Simulation summary

Within PBE0-D3(BJ)//ωB97X-D3(BJ), dissociative electron ionisation of an isolated ZnCl(NiPr2) molecule giving neutral Zn(NiPr2), Cl⁺ and 2 outgoing electrons (remark: not checked against measurements) is found to have a thermochemical threshold energy at 0 K of 17.60 eV.

Within PBE0-D3(BJ)//ωB97X-D3(BJ), the gas-phase ion-pair formation e⁻ + OsOF → OsO⁺ + F⁻ + e⁻ (remark: not checked against measurements; a ground state's spin is unsure) is found to have a thermochemical threshold energy at 0 K of 10.78 eV.

the gas-phase dissociative electron attachment e⁻ + PEt3 → PEt2⁻ + C2H5 was studied in B2GP-PLYP-D3(BJ)//ωB97X-D3(BJ) (remark: not checked against measurements), where its thermochemical threshold energy at 0 K equals 2.23 eV.

the gas-phase dissociative electron attachment e⁻ + MoO2MeCl → Mo(O)MeCl + O⁻ was studied in PBE0-D3(BJ)//ωB97X-D3(BJ) (remark: not checked against measurements), where its thermochemical threshold energy at 0 K equals 4.84 eV.

Within ωB97M-V//ωB97X-D3(BJ), the gas-phase dissociative electron attachment e⁻ + MnCp(OH) → Mn(OH) + Cp⁻ (remark: not checked against measurements) is found to have a thermochemical threshold energy at 0 K of 1.56 eV.

the gas-phase dissociative ionization e⁻ + Mo(NtBu)2Me2 → Mo(NtBu)Me2 + NtBu⁺ (rearranged) + 2 e⁻ was studied in B2GP-PLYP-D3(BJ)//ωB97X-D3(BJ) (remark: not checked against measurements; the double hybrid and the other functionals disagree), where its thermochemical threshold energy at 0 K equals 11.75 eV.

the gas-phase ion-pair formation e⁻ + TaCl4(NHtBu) → TaCl4⁻ + NHtBu⁺ (rearranged) + e⁻ was studied in r2SCAN-D4//ωB97X-D3(BJ) (remark: not checked against measurements; a ground state's spin is unsure), where its thermochemical threshold energy at 0 K equals 6.70 eV.

Within CCSD(T)//ωB97X-D3(BJ), the gas-phase dissociative electron attachment e⁻ + InCp → In + Cp⁻ (remark: not checked against measurements) is found to have a thermochemical threshold energy at 0 K of 1.43 eV.

the gas-phase ion-pair formation e⁻ + AlMe3(OH2) → AlMe2(OH2)⁺ + CH3⁻ + e⁻ was studied in r2SCAN-D4//ωB97X-D3(BJ) (remark: not checked against measurements), where its thermochemical threshold energy at 0 K equals 8.58 eV.

Within B2GP-PLYP-D3(BJ)//ωB97X-D3(BJ), the gas-phase dissociative ionization e⁻ + BHEt2 → BEt2⁺ + H + 2 e⁻ (remark: not checked against measurements) is found to have a thermochemical threshold energy at 0 K of 10.17 eV.

neutral loss of CO on electron ionization of gaseous Pd(CO)4 (products: Pd(CO)3⁺ + CO + 2 e⁻) was studied in ωB97M-V//ωB97X-D3(BJ) (remark: not checked against measurements), where its thermochemical threshold energy at 0 K equals 8.50 eV.

the InH2(CO) + H⁻ channel of DEA to gaseous InH3(CO) was studied in r2SCAN-D4//ωB97X-D3(BJ) (remark: not checked against measurements), where its thermochemical threshold energy at 0 K equals 2.26 eV.

Within B2GP-PLYP-D3(BJ)//ωB97X-D3(BJ), the dissociative attachment process e + MgCl(NCO) → Cl + Mg(NCO)⁻ in the gas phase (remark: not checked against measurements) is found to have a thermochemical threshold energy at 0 K of 3.13 eV.

the gas-phase dissociative electron attachment e⁻ + LaEtCl2 → LaEtCl⁻ (rearranged) + Cl was studied in ωB97M-V//ωB97X-D3(BJ) (remark: not checked against measurements), where its thermochemical threshold energy at 0 K equals 4.54 eV.

Within PBE0-D3(BJ)//ωB97X-D3(BJ), Al⁺ production in the gas phase through e⁻ + AlI → Al⁺ + I + 2e⁻ (remark: not checked against measurements) is found to have a thermochemical threshold energy at 0 K of 9.75 eV.

Within ωB97M-V//ωB97X-D3(BJ), the gas-phase EI fragmentation AlCl3(PH3) + e⁻ → [AlCl2(PH3)]⁺ + Cl + 2e⁻ (remark: not checked against measurements) is found to have a thermochemical threshold energy at 0 K of 11.47 eV.

Within ωB97M-V//ωB97X-D3(BJ), the gas-phase dissociative electron attachment e⁻ + Sn(CH2Ph)Cl3 → SnCl3⁻ + CH2Ph (remark: not checked against measurements) is found to have a thermochemical threshold energy at 0 K of -1.67 eV.

Within ωB97M-V//ωB97X-D3(BJ), the gas-phase dissociative electron attachment e⁻ + AsH2(tBu) → AsH2⁻ + tBu (remark: not checked against measurements) is found to have a thermochemical threshold energy at 0 K of 1.19 eV.

the gas-phase dissociative ionization e⁻ + MoCl4(NEtMe) → MoCl4⁺ + NEtMe + 2 e⁻ was studied in PBE0-D3(BJ)//ωB97X-D3(BJ) (remark: not checked against measurements), where its thermochemical threshold energy at 0 K equals 10.56 eV.

the gas-phase ion-pair formation e⁻ + Mg(CF3)Cl → MgCl⁺ + CF3⁻ + e⁻ was studied in B2GP-PLYP-D3(BJ)//ωB97X-D3(BJ) (remark: not checked against measurements), where its thermochemical threshold energy at 0 K equals 8.79 eV.

the gas-phase ion-pair formation e⁻ + Rh(EtCp)(CO)2 → Rh(EtCp)(CO)⁻ + CO⁺ + e⁻ was studied in PBE0-D3(BJ)//ωB97X-D3(BJ) (remark: not checked against measurements), where its thermochemical threshold energy at 0 K equals 14.94 eV.

Within B2GP-PLYP-D3(BJ)//ωB97X-D3(BJ), the gas-phase ion-pair formation e⁻ + SiCl2(NHtBu) → SiCl2⁻ + NHtBu⁺ (rearranged) + e⁻ (remark: not checked against measurements) is found to have a thermochemical threshold energy at 0 K of 6.37 eV.

Within PBE0-D3(BJ)//ωB97X-D3(BJ), the gas-phase dissociative ionization e⁻ + CF3COMe → CH3C(O)CF2⁺ + F + 2 e⁻ (parent molecule: 1,1,1-trifluoroacetone) is found to have a thermochemical threshold energy at 0 K of 13.57 eV.

the gas-phase ion-pair formation e⁻ + SiF2(OiPr) → SiF(OiPr)⁺ + F⁻ + e⁻ was studied in B2GP-PLYP-D3(BJ)//ωB97X-D3(BJ) (remark: not checked against measurements), where its thermochemical threshold energy at 0 K equals 10.25 eV.

the gas-phase dissociative electron attachment e⁻ + InMe2(NiPr2) → InMe(NiPr2)⁻ + CH3 was studied in r2SCAN-D4//ωB97X-D3(BJ) (remark: not checked against measurements), where its thermochemical threshold energy at 0 K equals 0.90 eV.

Within PBE0-D3(BJ)//ωB97X-D3(BJ), the gas-phase dissociative ionization e⁻ + CH2FCN → CHFCN⁺ + H + 2 e⁻ (parent molecule: fluoroacetonitrile) is found to have a thermochemical threshold energy at 0 K of 13.64 eV.

the Sb(NH2)⁺ + NH2⁻ channel in the electron-impact ion-pair dissociation of gas-phase Sb(NH2)2 was studied in r2SCAN-D4//ωB97X-D3(BJ) (remark: not checked against measurements), where its thermochemical threshold energy at 0 K equals 9.36 eV.

Within r2SCAN-D4//ωB97X-D3(BJ), dissociative electron ionisation of an isolated AsO(OH)2 molecule giving neutral As(OH)2, O⁺ and 2 outgoing electrons (remark: not checked against measurements) is found to have a thermochemical threshold energy at 0 K of 17.49 eV.

the gas-phase dissociative electron attachment e⁻ + SiH3(NEt2) → SiH3 + NEt2⁻ was studied in B2GP-PLYP-D3(BJ)//ωB97X-D3(BJ) (remark: not checked against measurements), where its thermochemical threshold energy at 0 K equals 3.08 eV.

the gas-phase dissociative ionization e⁻ + C6H5I → Ph⁺ + I + 2 e⁻ (parent molecule: iodobenzene) was studied in CCSD(T)//ωB97X-D3(BJ), where its thermochemical threshold energy at 0 K equals 11.08 eV.

Within ωB97M-V//ωB97X-D3(BJ), the gas-phase dissociative ionization e⁻ + SnMe3(NMe2) → SnMe2(NMe2)⁺ + CH3 + 2 e⁻ (remark: not checked against measurements) is found to have a thermochemical threshold energy at 0 K of 8.85 eV.

Within PBE0-D3(BJ)//ωB97X-D3(BJ), the gas-phase dissociative electron attachment e⁻ + nPrCOOH → CH3CH2CH2CO + OH⁻ (parent molecule: butyric acid) (remark: not checked against measurements) is found to have a thermochemical threshold energy at 0 K of 3.02 eV.